DFT results

According to DFT-PBEsol, Rh2Pd2Be3Al (P4/mmm) has a net magnetic moment of 0.00 μB per atom.